formula	space group	system	method	remark	E_surf [J/m²]
actinium antimonide AcSb	Fm-3m	(100) surface	PBE	-	0.46
La-Y-Ni compound LaYNi4	F-43m	(111) surface, another cut, no spin	r2SCAN+rVV10	-	1.69
Na3NbI2F6	P-3	(11-20) surface	r2SCAN+rVV10	-	0.27
magnesium nickel copper boride Mg2Ni5CuB	P4/mmm	(001) surface, no spin	r2SCAN	-	2.00
Ba-Pd-Cd compound Ba2Pd6Cd	R-3m	(0001) surface	r2SCAN	-	0.87
lanthanum protactinium arsenide LaPa3As	I4/mmm	(001) surface	r2SCAN	-	0.62
NaCl-type ThS(100) surface	-	-	r2SCAN+rVV10	-	1.17
La2NH(0001) surface	R-3m	-	r2SCAN	-	0.65
iridium thallium germanide IrTlGe	P4/nmm	(001) surface	r2SCAN+rVV10	-	0.20
Rh-Pt-Sn compound RhPt5Sn2	I4mm	(103) surface	r2SCAN	-	1.50
TiNb7B8S8	P3m1	(0001) surface	r2SCAN	-	0.04
ruthenium hydride RuH	Fm-3m	(311) surface	r2SCAN+rVV10	-	2.22
La-Ir-Au compound La2IrAu	Fm-3m	(211) surface	r2SCAN+rVV10	-	1.03
Ra3ScPo2S3(10-11) surface	P63/mcm	-	r2SCAN+rVV10	-	0.63
brown phase BaNd2CuO5(211) surface	-	-	r2SCAN	may be polar	1.27
BaRu3C	Pm-3m	(100) surface, another cut	r2SCAN	-	1.04